Computed values

Compound, Space group, System, Functional, Remark, "Thermodynamically stable defect charge state at the core, midgap Fermi level [e]", Most stable charge state in the bulk with the Fermi level at mid-gap [e], Core-site defect level (+2/+1) above bulk Ev [eV], Core-site defect level (+1/0) above bulk Ev [eV], Core-site defect level (0/-1) above bulk Ev [eV], Core-site defect level (-1/-2) above bulk Ev [eV]
SiC, P63mc, "Si on C's site at the C core of the basal 90° Shockley partial, 4H polytype, Burgers vector 1/3⟨1-100⟩, line along ⟨11-20⟩, glide plane (0001), core structure: glide set, with the single-period reconstruction, one defect per 12.3 Å of line", HSE06 on r²SCAN geometries, not checked against measurements, 0.00, 0.00, 0.58, 0.84, 2.24, 2.39